DFT results

| Compound | Symmetry | System | Functional | Remark | Result |
|---|---|---|---|---|---|
| beta-Si3N4 | P63/m | interstitial Rh, net spin 2 μB at charge +1 and 1 μB at charge 0 | HISS | such values missed their lab check | vertical emission energy for radiative capture of an electron by the defect in charge state +1 1.97 eV; vertical optical transition energy for electron ionization at q = 0 3.64 eV; vertical transition energy for radiative hole capture, initial charge state 0 2.98 eV; vertical photoionization energy for hole emission from charge state +1 4.66 eV |
| the gas-phase reaction TeClI → TeCl + I | - | - | CCSD(T)//PBE0-D3(BJ) | spin-orbit coupling is treated only roughly | DH_298 (bond dissociation enthalpy) 152.7 kJ/mol |
| bare monoclinic HfO2(001) | - | surface Hf atom (bonded to 5 O, and to Cl of the adsorbate; 0.9 Å below the adsorbate-free surface's top heavy atom; one of 2 alike) beside reacted TiCl4 (split into Cl3Ti (on Hf and O) and Cl (on Hf)), coverage 0.95 per nm² | PBEsol ΔSCF on r²SCAN+rVV10 geometries | its lab check passed, but had no case like this; the surface is metastable, as it has a lower form; its calibration, in a metal, may not carry over; other products may be lower; less sure for a transition metal in a compound | BE(Hf 4f7/2) relative to E_vac of the surface prior to adsorption (single-line experimental calibration) 21.61 eV |
| wurtzite GaN | P6₃mc | ruthenium substituting for gallium, lowest formation energy configuration for each q | HSE06 | the spin is unsure; not checked against measurements | P_min (q = -1, E_F at VBM), lowest principal value of the elastic dipole tensor P_ij (P > 0 for expansion) 7.0 eV; middle eigenvalue of the elastic dipole tensor, charge state -1, E_F at the valence band maximum (positive for lattice expansion) 8.4 eV; largest principal elastic dipole component, q = -1, Fermi level referenced to and set at the VBM (positive sign for lattice dilation) 11.0 eV |
| the reaction RhF6* + AlCl2* → RhF5* + AlCl2F* on Al/Rh-terminated RhAl(110) | - | - | harmonic transition-state theory on optB88-vdW//rev-vdW-DF2 | the same calculation in rev-vdW-DF2 missed its lab check on barriers; only an estimate, as no saddle converged | log10 of the reverse reaction rate per site in s⁻¹ at unit coverages and 300 °C -23.1 |
| atomic Ru adsorbed on Ru(0001) precovered with 7.9 SiF per nm² | - | lateral cell area: 1.02 nm² | RPBE//rev-vdW-DF2 | the same calculation in rev-vdW-DF2 missed its lab check on clean surfaces; the layer has a lower arrangement that the search missed; the search may have missed a lower arrangement of the layer | formation energy with respect to Ru(s) 0.61 eV; change in E_ads with respect to the pristine surface (positive = less strongly bound) -0.63 eV |
| gaseous Al(CF3)3 | - | name: tris(trifluoromethyl)aluminium | r²SCAN-D4//ωB97X-D3(BJ) | not checked against measurements | adiabatic ionisation potential (AIP) for forming the cation as weakly bound fragments 7.82 eV; vertical EA 1.52 eV; adiabatic electron affinity (AEA) 2.46 eV; vertical detachment energy of the anion 3.38 eV |
| ZnInGaO₄ | R3m | antimony substituting for gallium, ordered model, charge q = 0, n_def = 1×10²⁰ cm⁻³ | HSE06 (partly with r²SCAN force constants) + T-matrix and Boltzmann transport | the same calculation in r2SCAN missed its lab check; the real, disordered material conducts heat much less well | 300 K lattice thermal conductivity k_⊥c 17.8 W/(m·K); lattice thermal conductivity along the c axis at 300 K 13.7 W/(m·K) |
| Nb segregant at the Σ3 (111)[11̄0] STGB in bcc Mo | - | areal solute density 1/0.69 nm⁻² | r²SCAN | this method missed its lab check | E_seg at the most favorable segregation site, relative to a substitutional site in bulk Mo (negative if bound) -0.08 eV |
| interstitially incorporated O₂ molecule in amorphous indium-zinc oxide (In:Zn molar ratio of 2:1) | - | site: beside a void, species at charge 0: triplet O₂, metal bonds: none for one O and In at 2.56 Å for the other, Fermi level: CBM, reference: O₂ gas | HISS | a learned potential made the glass; not checked against measurements, and a related check on crystals missed; without dispersion; one site in one model | formation energy at charge 0 1.34 eV; formation energy at charge -1 0.64 eV; formation energy at charge -2 -0.23 eV |
| the gas-phase reaction In(NMe2)3 + NH3 → In(NH2)(NMe2)2 + HNMe2 | - | - | PBE0-D3(BJ) | not checked against measurements; the saddle lies below the separated products; the reactants first form a complex; the barrier from the reactants' complex may be much higher | Δ‡H (one step, 298 K, from separated reactants) -29.4 kJ/mol; entropy of activation at 298 K and 1 bar (elementary step, from separated reactants) -155 J/(mol K) |
| P42/nmc tetragonal HfO₂, Sc on 6.25% of cation sites, compensating O vacancies on 1.56% of O sites | - | film constrained in plane to the (111) net of the polar phase, biaxially strained by -3%, own lowest-energy orientation, alloy modeled by one Hf₃₀Sc₂O₆₃ SQS | r²SCAN+rVV10 | the tetragonal cell is distorted, and is tetragonal only on average | average AIM (Bader) charge of Sc 2.13 e; average AIM (Bader) charge of Hf 2.72 e; average AIM (Bader) charge of O -1.36 e |